With r2SCAN, we obtain for the neutral Cu<sub>Al</sub> defect in tetragonal Pt<sub>3</sub>CuAl<sub>2</sub> (P4/mmm, #123) (24-atom host supercell, chemical potentials taken from the elemental phases) an E<sub>f</sub> of 1.1 eV.
Calculations on tetragonal PtPdNi<sub>2</sub>Si<sub>2</sub> (P4mm, #99) with PBEsol yield a calculated bandgap energy of 0.0 eV.
Calculations on a (001)-oriented tetragonal MgFe<sub>4</sub>Sn<sub>6</sub> surface (I-42m, #121) (9.5 Å thick layer) with HSE06 yield a mean density of states in a window of roughly ±0.2 eV centred on E<sub>F</sub> of 0.238 states/eV per atom and a largest single-site spin moment (m<sub>max</sub>) of 3.037 μ_B.
With EAM (force field), we obtain for Co2Ni3 (I4/mmm) an elastic stiffness constant C<sub>44</sub> of 107.4 GPa, a Voigt-Reuss-Hill Poisson ratio ν<sub>VRH</sub> of 0.292, a longitudinal sound velocity v<sub>l</sub> (polycrystalline) of 6.114 km/s, a polycrystalline shear wave velocity of 3.314 km/s and an elastic-constant Debye temperature T<sub>D</sub> of 483.4 K.
Calculations on rhombohedral Sn<sub>2</sub>TaSe<sub>6</sub> (R-3, #148) with rev-vdW-DF2 yield a calculated bandgap energy of 0.0 eV.
Calculations on a (11-20)-oriented rhombohedral lead hafnate surface (R-3, #148) (11.3 Å thick layer) with vdW-DF2 yield an ionization potential (IP) of 6.4 eV.
Calculations on the O<sub>P</sub> defect in orthorhombic Ba<sub>2</sub>MgP<sub>2</sub> (Ibam, #72) (1 of 12 replaced) with HSE06 yield a calculated largest E<sub>g</sub> near the Fermi energy of 1.300 eV and a calculated occupied-unoccupied gap of 0.000 eV.
Calculations on cubic Nb<sub>6</sub>WRh (Pm-3, #200) with r2SCAN yield a mean density of states in a window of roughly ±0.4 eV centred on E<sub>F</sub> of 0.941 states/eV per atom.
With r2SCAN+SOC, we obtain for a (001)-oriented orthorhombic ZrCoSi surface (Pnma, #62) (7.0 Å thick layer) a mean density of states in a window of roughly ±0.2 eV centred on E<sub>F</sub> of 0.928 states/eV per atom.
With PBEsol, we obtain for trigonal Ga<sub>3</sub>As<sub>2</sub>Sb (P31m, #157) an average volume per atom of 25 Å3/atom.
Calculations on rhombohedral ZrTi<sub>4</sub>N<sub>2</sub> (R-3m, #166) with r2SCAN yield a lattice parameter along the a axis of 3.005 Å and a unit-cell parameter c of 37.32 Å.
With r2SCAN+SOC, we obtain for a neutral Pd vacancy in Nb3Pd (Pm-3n) (32-atom cell) a mean density of states in a window of roughly ±0.4 eV centred on E<sub>F</sub> of 1.046 states/eV per atom.
With r2SCAN+SOC, we obtain for Y substituting for Ca in Ca2MgCu4Si3 (C222) (1 in 6) (remark: doubtful: it includes the strain energy of another functional's geometry) a substitutional energy of -0.9 eV.
Calculations on rhombohedral Ba<sub>8</sub>Sr<sub>6</sub>Ir (R-3, #148) with PET-OMAD-S (machine-learned potential) yield an average volume per atom of 54 Å3/atom.
Calculations on the (100) surface of PtNi2 (C2/m) (11.6 Å film) with N12 yield a net magnetization of 0.6 μ_B/atom.
Calculations on the P<sub>O</sub> defect (site 4 of 4) in beta-lithium orthotantalate (1 of 16 replaced) with LDA yield a total spin moment m<sub>s</sub> of the cell of 0.958 μ_B and a largest single-site spin moment (m<sub>max</sub>) of 0.556 μ_B.
With r2SCAN+rVV10, we obtain for a (10-11)-oriented rhombohedral MgNi<sub>6</sub>Ga<sub>8</sub> surface (R-3, #148) (11.2 Å thick layer) a mean density of states in a window of roughly ±0.2 eV centred on E<sub>F</sub> of 0.351 states/eV per atom.
With HSE06, we obtain for the neutral V<sub>In</sub> defect (site 2 of 4) in rhombohedral In<sub>4</sub>Ga<sub>3</sub>P<sub>2</sub>As<sub>5</sub> (R3m, #160) (42-atom host supercell, chemical potentials taken from the elemental phases) (remark: doubtful: it includes the strain energy of another functional's geometry) an E<sub>f</sub> of 3.9 eV.
With HSE06, we obtain for the (100) surface of AlB2N2P (I-4m2) (8.9 Å film) a calculated minimum direct energy gap of 1.886 eV.
With LDA, we obtain for rhombohedral NiSeS (R-3m, #166) a mean density of states in a window of roughly ±0.2 eV centred on E<sub>F</sub> of 0.469 states/eV per atom.
Calculations on the Er<sub>Sc</sub> defect in wolframite-type scandium niobate (1 of 4 replaced) with r2SCAN yield a substitutional energy of -0.7 eV.
With rVV10, we obtain for a 2D form of monoclinic CdClI (P2<sub>1</sub>/m, #11) (2-layer) a CBM depth below vacuum of 4.2 eV.
With PBEsol, we obtain for orthorhombic Ra<sub>4</sub>TeSH<sub>4</sub> (Cmmm, #65) a compression modulus of 34 GPa.
Calculations on In substituting for Bi (9-fold site) in Ba10Bi4O3 (I4/mmm) (1 in 8) with r2SCAN yield a lattice parameter along the a axis of 5.386 Å, a unit-cell parameter c of 41.15 Å, an average of the 9 shortest interatomic distances from the doping site of 3.695 Å and a volume change per atom of 1.797 %.
With HSEsol, we obtain for a (100)-oriented tetragonal gallium antimonide surface (I-4m2, #119) (8.2 Å thick layer) a mean density of states in a window of roughly ±0.2 eV centred on E<sub>F</sub> of 0.316 states/eV per atom.
Calculations on a (100)-oriented orthorhombic La<sub>3</sub>FeC<sub>3</sub> surface (Cmcm, #63) (8.6 Å thick layer) with PBEsol+DMFT yield a largest local d moment surviving at long times in the paramagnet of 0.719 μ_B, a max. instantaneous d moment of 1.820 μ_B and a mass enhancement factor of 1.413.
With mBEEF, we obtain for the (11-20) surface of Ba2NiP (R3m) (8.2 Å film) (remark: doubtful: it includes the strain energy of another functional's geometry) a surface energy of 0.4 J/m2.
Calculations on a (11-20)-oriented trigonal TaNb<sub>2</sub>VC<sub>2</sub> surface (P3m1, #156) (9.2 Å thick layer) with mBEEF yield a WF of 3.4 eV.
Calculations on a (11-20)-oriented rhombohedral Mg<sub>2</sub>InN surface (R-3m, #166) (6.4 Å thick layer) with TM yield a mean density of states in a window of roughly ±0.2 eV centred on E<sub>F</sub> of 0.214 states/eV per atom.
Calculations on a (010)-oriented monoclinic Ga<sub>5</sub>AlP<sub>4</sub>As<sub>2</sub> surface (Cm, #8) (5.8 Å thick layer) with HISS+SOC yield an ionization potential (IP) of 6.2 eV.
With PBEsol, we obtain for the (100) surface of Cs2CuMnCl6 (I4/mmm) (10.8 Å film) a calculated bandgap energy of 0.3 eV.
With PBEsol, we obtain for a Ge_As center in Cu3K2RbAs2 (R-3m) (1-in-8 replacement) a calculated largest E<sub>g</sub> near the Fermi energy of 0.760 eV and a calculated occupied-unoccupied gap of 0.000 eV.